Calculated properties

compound, symmetry, case, theory, remark, result
ditantalum nitride (Ta2N), P-31m, "vacancy-mediated copper diffusion, substitutional on the Ta site, paired with a Ta vacancy, chemical potentials limited by the elemental phases or spontaneous vacancy formation, competing compounds neglected", RPBE on r2SCAN geometries, the same calculation in r2SCAN missed its lab check; diffusion in real samples may be far faster, Ta-rich activation energy for diffusion via equilibrium vacancies 5.28 eV; N-rich activation energy for diffusion via equilibrium vacancies 4.10 eV
scandium trialuminide (Al3Sc), Pm-3m, "vacancy-mediated lithium diffusion, substitutional on the Al site, paired with an Al vacancy, chemical potentials limited by the elemental phases or spontaneous vacancy formation, competing compounds neglected", RPBE on r2SCAN geometries, the same calculation in r2SCAN missed its lab check; diffusion in real samples may be far faster, Al-rich activation energy for diffusion via equilibrium vacancies 2.39 eV; Sc-rich activation energy for diffusion via equilibrium vacancies 1.81 eV
nickel monoaluminide (NiAl), Pm-3m, "vacancy-mediated palladium diffusion, substitutional on the Ni site, paired with a Ni vacancy, chemical potentials limited by the elemental phases or spontaneous vacancy formation, competing compounds neglected", optB86b-vdW on r2SCAN geometries, the same calculation in r2SCAN missed its lab check; an upper bound; diffusion in real samples may be far faster, Ni-rich activation energy for diffusion via equilibrium vacancies 3.50 eV; Al-rich activation energy for diffusion via equilibrium vacancies 2.43 eV
tantalum nitride (TaN), P-6m2, "vacancy-mediated cobalt diffusion, substitutional on the N site, paired with a N vacancy, chemical potentials limited by the elemental phases or spontaneous vacancy formation, competing compounds neglected", optB86b-vdW on r2SCAN geometries, the same calculation in r2SCAN missed its lab check; a lower path may be missing; diffusion in real samples may be far faster, Ta-rich activation energy for diffusion via equilibrium vacancies 4.40 eV; N-rich activation energy for diffusion via equilibrium vacancies 7.06 eV
RuTi, Pm-3m, "W migration by the vacancy mechanism, on Ru's site, paired with a vacancy of Ru, rich limits set by the pure elements or spontaneous vacancies, ignoring other compounds", optB86b-vdW on r2SCAN geometries, the same calculation in r2SCAN missed its lab check; an upper bound; diffusion in real samples may be far faster, Ru-rich activation energy for diffusion via equilibrium vacancies 6.86 eV; Ti-rich activation energy for diffusion via equilibrium vacancies 5.33 eV
ZrC, Fm-3m, "Ru migration by the vacancy mechanism, on Zr's site, paired with a vacancy of Zr, rich limits set by the pure elements or spontaneous vacancies, ignoring other compounds", PBEsol on r2SCAN geometries, the same calculation in r2SCAN missed its lab check; a lower resting form isn't counted; a lower path may be missing; diffusion in real samples may be far faster, Zr-rich activation energy for diffusion via equilibrium vacancies 10.10 eV; C-rich activation energy for diffusion via equilibrium vacancies 9.13 eV
hafnium nitride (HfN), Fm-3m, "vacancy-mediated gold diffusion, substitutional on the N site, paired with a N vacancy, chemical potentials limited by the elemental phases or spontaneous vacancy formation, competing compounds neglected", r2SCAN, this method missed its lab check; diffusion in real samples may be far faster, Hf-rich activation energy for diffusion via equilibrium vacancies 3.29 eV; N-rich activation energy for diffusion via equilibrium vacancies 4.17 eV
Re, P63/mmc, "Si migration by the vacancy mechanism, on Re's site, paired with a vacancy of Re", optB86b-vdW on r2SCAN geometries, the same calculation in r2SCAN missed its lab check on differences between solutes, diffusion activation energy at the equilibrium vacancy concentration 4.53 eV; Q at fixed vacancy concentration 1.20 eV
CoSi2, Fm-3m, "Li migration by the vacancy mechanism, on Si's site, paired with a vacancy of Si, rich limits set by the pure elements or spontaneous vacancies, ignoring other compounds", PBEsol on r2SCAN geometries, the same calculation in r2SCAN missed its lab check; an upper bound; a lower path may be missing; diffusion in real samples may be far faster, Co-rich activation energy for diffusion via equilibrium vacancies 3.16 eV; Si-rich activation energy for diffusion via equilibrium vacancies 4.03 eV
dimolybdenum carbide (Mo2C), Pbcn, "vacancy-mediated cobalt diffusion, substituting for Mo, with an Mo vacancy partner, cell setting a < c < b, rich conditions bounded by the elemental phases or by spontaneous vacancy formation, other compounds neglected", optB86b-vdW on r2SCAN geometries, the same calculation in r2SCAN missed its lab check; a lower path may be missing; diffusion in real samples may be far faster, Mo-rich activation energy for diffusion via equilibrium vacancies 4.91 eV; C-rich activation energy for diffusion via equilibrium vacancies 4.63 eV
niobium (Nb), Im-3m, "vacancy-mediated ruthenium diffusion, substituting for Nb, as a complex with a vacant Nb site", optB86b-vdW on r2SCAN geometries, the same calculation in r2SCAN missed its lab check on differences between solutes, diffusion activation energy at the equilibrium vacancy concentration 4.27 eV; Q at fixed vacancy concentration 1.47 eV
CuAl2, I4/mcm, "W migration by the vacancy mechanism, on Al's site, paired with a vacancy of Al, rich limits set by the pure elements or spontaneous vacancies, ignoring other compounds", RPBE on r2SCAN geometries, the same calculation in r2SCAN missed its lab check; diffusion in real samples may be far faster, Cu-rich activation energy for diffusion via equilibrium vacancies 1.96 eV; Al-rich activation energy for diffusion via equilibrium vacancies 2.18 eV
molybdenum phosphide (MoP), P-6m2, "vacancy-mediated aluminum diffusion, substitutional on the P site, paired with a P vacancy, chemical potentials limited by the elemental phases or spontaneous vacancy formation, competing compounds neglected", optB86b-vdW on r2SCAN geometries, the same calculation in r2SCAN missed its lab check; diffusion in real samples may be far faster, Mo-rich activation energy for diffusion via equilibrium vacancies 3.68 eV; P-rich activation energy for diffusion via equilibrium vacancies 5.06 eV
tantalum disilicide (TaSi2), P6_222, "vacancy-mediated silver diffusion, substitutional on the Si site, paired with a Si vacancy, chemical potentials limited by the elemental phases or spontaneous vacancy formation, competing compounds neglected", r2SCAN, this method missed its lab check; diffusion in real samples may be far faster, Ta-rich activation energy for diffusion via equilibrium vacancies 2.22 eV; Si-rich activation energy for diffusion via equilibrium vacancies 2.91 eV
tungsten disilicide (WSi2), I4/mmm, "vacancy-mediated platinum diffusion, substitutional on the Si site, paired with a Si vacancy, chemical potentials limited by the elemental phases or spontaneous vacancy formation, competing compounds neglected", RPBE on r2SCAN geometries, the same calculation in r2SCAN missed its lab check; may not be converged with the cell's size; diffusion in real samples may be far faster, W-rich activation energy for diffusion via equilibrium vacancies 1.97 eV; Si-rich activation energy for diffusion via equilibrium vacancies 2.42 eV
NiSi, Pnma, "Fe migration by the vacancy mechanism, on Ni's site, paired with a vacancy of Ni, axes b < a < c, rich limits set by the pure elements or spontaneous vacancies, ignoring other compounds", PBEsol on r2SCAN geometries, the same calculation in r2SCAN missed its lab check; an upper bound; diffusion in real samples may be far faster, Ni-rich activation energy for diffusion via equilibrium vacancies 4.74 eV; Si-rich activation energy for diffusion via equilibrium vacancies 3.56 eV
rhodium (Rh), Fm-3m, "vacancy-mediated molybdenum diffusion, substituting for Rh, as a complex with a vacant Rh site", PBEsol on r2SCAN geometries, "the same calculation in r2SCAN missed its lab check on differences between solutes; a lower, disordered structure isn't counted", diffusion activation energy at the equilibrium vacancy concentration 4.33 eV; Q at fixed vacancy concentration 2.16 eV
tungsten (W), Im-3m, "vacancy-mediated ruthenium diffusion, substituting for W, as a complex with a vacant W site", optB86b-vdW on r2SCAN geometries, the same calculation in r2SCAN missed its lab check on differences between solutes, diffusion activation energy at the equilibrium vacancy concentration 4.43 eV; Q at fixed vacancy concentration 1.15 eV
MoC, P-6m2, "Cu migration by the vacancy mechanism, on C's site, paired with a vacancy of C, rich limits set by the pure elements or spontaneous vacancies, ignoring other compounds", PBEsol on r2SCAN geometries, the same calculation in r2SCAN missed its lab check; diffusion in real samples may be far faster, Mo-rich activation energy for diffusion via equilibrium vacancies 3.20 eV; C-rich activation energy for diffusion via equilibrium vacancies 3.65 eV
TiC, Fm-3m, "Zn migration by the vacancy mechanism, on C's site, paired with a vacancy of C, rich limits set by the pure elements or spontaneous vacancies, ignoring other compounds", optB86b-vdW on r2SCAN geometries, the same calculation in r2SCAN missed its lab check; diffusion in real samples may be far faster, Ti-rich activation energy for diffusion via equilibrium vacancies 2.76 eV; C-rich activation energy for diffusion via equilibrium vacancies 3.62 eV
zirconium (Zr), P6_3/mmc, "vacancy-mediated silicon diffusion, substituting for Zr, as a complex with a vacant Zr site", PBEsol on r2SCAN geometries, the same calculation in r2SCAN missed its lab check on differences between solutes, diffusion activation energy at the equilibrium vacancy concentration 3.36 eV; Q at fixed vacancy concentration 1.18 eV
tungsten carbide (WC), P-6m2, "vacancy-mediated sodium diffusion, substitutional on the W site, paired with a W vacancy, chemical potentials limited by the elemental phases or spontaneous vacancy formation, competing compounds neglected", PBEsol on r2SCAN geometries, the same calculation in r2SCAN missed its lab check; may not be converged with the cell's size; diffusion in real samples may be far faster, W-rich activation energy for diffusion via equilibrium vacancies 9.47 eV; C-rich activation energy for diffusion via equilibrium vacancies 8.98 eV
titanium diboride (TiB2), P6/mmm, "migration of the titanium vacancy, self-diffusion, chemical potentials bounded by the elemental phases or spontaneous vacancy formation, competing compounds not considered", r2SCAN, this method missed its lab check; may not be converged with the cell's size; diffusion in real samples may be far faster, Ti-rich activation energy for diffusion via equilibrium vacancies 11.27 eV; B-rich activation energy for diffusion via equilibrium vacancies 7.90 eV
Hf, P63/mmc, "Ru migration by the vacancy mechanism, on Hf's site, paired with a vacancy of Hf", r2SCAN, this method missed its lab check on differences between solutes, diffusion activation energy at the equilibrium vacancy concentration 3.21 eV; Q at fixed vacancy concentration 0.69 eV